Calculated properties

r²SCAN gives Mg$_{5}$SSe$_{3}$Te (R3m) a conduction-band effective mass of 0.23 m₀. HSE06 gives Zr3MoRu2 (P4/mmm) a cell volume per atom of 17.5 A^3/atom. optB88-vdW gives GeSi$_{3}$ (P2/m) a lowest Γ-point phonon frequency excluding acoustic modes (imaginary reported as negative) of 79.45 cm-1. PBEsol predicts that Rb$_{2}$Au$_{2}$SeS$_{3}$ (Amm2) has a cell volume per atom of 26.8 A^3/atom. rigid-ion Morse (force field) gives Li2O (P42/mnm) (-2.4% biaxial strain in the (110) plane) an energy difference ΔE with respect to the unstrained lattice of 10.57 meV per atom and a ⟨σ$_{∥}$⟩ (tension positive) of -7.582 GPa. r²SCAN predicts that Cu$_{2}$NiO$_{2}$ (P$\bar{3}$m1) has a calculated VBM–CBM gap of 0.00 eV. HSE06 predicts that YPdP (F$\bar{4}$3m) has a ΔH$_{f}$ of -1.26 eV/atom. LDA predicts that Ta$_{6}$Cd$_{3}$Ag (Amm2) has a calculated VBM–CBM gap of 0.00 eV. r²SCAN gives Hg2Zn3S2Te3 (R3m) (+1.5% shear strain between [1-100] and [11-20]) a lowest Γ-point phonon frequency excluding acoustic modes (imaginary reported as negative) of 17.20 cm-1. HSE06 predicts that PtPdSi (P4/nmm) has a cell volume per atom of 14.4 A^3/atom. r²SCAN predicts that Ba$_{2}$MgCd$_{3}$Ge$_{4}$ (C222) (+0.5% biaxial strain in the (001) plane) has a cell volume per atom of 25.1 A^3/atom. vdW-DF3-opt2 predicts that Zn3SeC3 (P-6m2) has a ΔH$_{f}$ of 0.74 eV/atom. PBEsol predicts that La2Rh4FeNiB2 (I4/mmm) (remark: without LO-TO splitting) has a highest Γ-point phonon frequency of 627 cm-1. PBEsol gives TaRuO$_{4}$ (Cmmm) (remark: doubtful) a lowest Γ-point phonon frequency excluding acoustic modes (imaginary reported as negative) of -58.87 cm-1. MN15-L predicts that SnPbGe2 (Pmc21) has an electronic DOS in a window of about ±0.2 eV centered on the Fermi energy of 0.078 states/eV per atom. MACE-MPA-0 (machine-learned potential) gives PdCu$_{2}$Ga (P4/mmm) a G$_{H}$ of 49.02 GPa, a Hill Young's modulus E$_{H}$ of 131.6 GPa, a C$_{11}$ of 170.9 GPa, a C$_{12}$ of 129.2 GPa, a C$_{13}$ of 115.3 GPa and a C$_{33}$ of 189.8 GPa. SCAN predicts that Cu2Ge (Fm-3m) has an electronic DOS in a window of about ±0.2 eV centered on the Fermi energy of 0.363 states/eV per atom and an average Fermi velocity of 10.90 10⁵ m/s. PBEsol gives CaCu$_{2}$P$_{2}$ (I4/mmm) an electronic DOS in a window of about ±0.2 eV centered on the Fermi energy of 0.343 states/eV per atom. OFR2 predicts that TiAgSn (F-43m) (remark: not the ground state) has an electronic DOS in a window of about ±0.2 eV centered on the Fermi energy of 1.353 states/eV per atom, an average Fermi velocity of 1.335 10⁵ m/s, a spin polarisation near the Fermi level of 78.14 % and a maximum local spin moment of 0.712 Bohr magnetons. r²SCAN predicts that NaLi$_{3}$H$_{4}$Se$_{4}$ (C2) has a direction-averaged hole mass m$_{h}$ (harmonic mean) of 0.984 m₀, a Γ-point frequency of the computational cell's topmost phonon branch of 2379 cm-1 and a ΔH$_{mix}$ relative to LiHSe (Cc) and NaHSe (Cc) of 6.452 meV per atom. PET-MAD-S 1.6 (machine-learned potential) predicts that K2TiO3 (Imm2) has a lowest Γ-point phonon frequency excluding acoustic modes (imaginary reported as negative) of 108.1 cm-1, an average lattice thermal conductivity at 300 K of 3.399 W/m·K and an isotropic average of the lattice thermal conductivity tensor at 300 K in the absence of isotopic disorder of 3.407 W/m·K. rVV10 gives TlGaSSe (C2/m) (+1.5% uniaxial strain along [100]) a lowest Γ-point phonon frequency excluding acoustic modes (imaginary reported as negative) of 30.56 cm-1. PBEsol gives Ta (Im$\bar{3}$m) (+4.5% shear strain between [110] and [001]) a calculated VBM–CBM gap of 0.00 eV. In experiments on unstrained Ta (Im-3m), the band gap is 0 eV (a metal, no gap). SevenNet-l3i5 (machine-learned potential) predicts that Sb2O2S (C2/c) (remark: doubtful: it relaxed to a cell whose proportions differ from the given one's by over 8%) has a lowest Γ-point phonon frequency excluding acoustic modes (imaginary reported as negative) of -70.17 cm-1. PET-OMAD-S (machine-learned potential) predicts that PtPd$_{3}$ (Cmmm) has an energy relative to the Pm$\bar{3}$m phase of -2.22 meV per atom. rSCAN predicts that RhIn (P6$_{3}$/mmc) (on the lattice of PdIn) has an electronic DOS in a window of about ±0.2 eV centered on the Fermi energy of 0.943 states/eV per atom. rSCAN gives B$_{3}$AlPSb$_{3}$ (R3m) an electronic DOS in a window of about ±0.2 eV centered on the Fermi energy of 0.170 states/eV per atom. PBEsol predicts that KBe$_{4}$As$_{3}$ (P4/mmm) has a direction-averaged hole mass m$_{h}$ (harmonic mean) of 0.250 m₀, a G$_{H}$ of 30.74 GPa, a Hill Young's modulus E$_{H}$ of 76.00 GPa, a C$_{11}$ of 142.0 GPa and a C$_{12}$ of 5.32 GPa. PBEsol gives Ga$_{3}$BP$_{3}$Sb (Amm2) a direction-averaged hole mass m$_{h}$ (harmonic mean) of 0.206 m₀, a G$_{H}$ of 56.54 GPa, a Hill Young's modulus E$_{H}$ of 139.3 GPa, a Poisson's ratio ν$_{H}$ in the Hill approximation of 0.232 and a Vickers hardness (empirical model) of 8.538 GPa. HSE06 predicts that NaInSe$_{2}$ (I$\bar{4}$2d) has a calculated VBM–CBM gap of 2.41 eV. r²SCAN predicts that pyrochlore Lu$_{2}$Ti$_{2}$O$_{7}$ (-0.5% biaxial strain in the (001) plane) (remark: without LO-TO splitting) has a highest Γ-point phonon frequency of 810 cm-1. mTASK gives MgSn2S2Se (Immm) (on the lattice of MgPb2S2Se) a calculated lowest direct bandgap of 1.545 eV.